First-principles data

Crystal  Space group  Case  Functional  Remark  Result
MgCdSe2  R3m  (11-20) surface, 4.3 Å film  revPBE+D3(BJ)  -  conduction band minimum below the vacuum level 3.28 eV
V2O2ClBr  Pmm2  -  PBE+D3(BJ)  -  magnetic moment per atom 0.67 μB/atom
SnGe  F-43m  (110) slab, d_slab = 8.6 Å, hydrogen termination  PBE+D3(BJ)  -  ionization potential (IP) 4.49 eV
NaInRe2O8  I-4  nitrogen dopant on an oxygen site (site 2 of 2), on 1 of 16 sublattice sites  revPBE  doubtful: it includes the strain energy of another functional's geometry  substitutional energy 4.49 eV
Zr2Sn2S7Se  P3m1  -  PBE+D3(BJ)  -  a-axis length 3.660 Å; unit-cell parameter c 23.34 Å
C40 niobium disilicide  P6_422  (0001) slab, 6.6-Å-thick slab  DFT-PBE  -  density of states within about 0.2 eV of the Fermi energy 0.958 states/eV per atom
ScSbSe2Te  R3m  ultrathin sheet, 2 layers thick  DFT (LDA)  -  cleavage energy E_cl 0.40 J/m^2
scandium tantalate  P-1  -  hybrid DFT (HSE06)  -  calculated bandgap 5.06 eV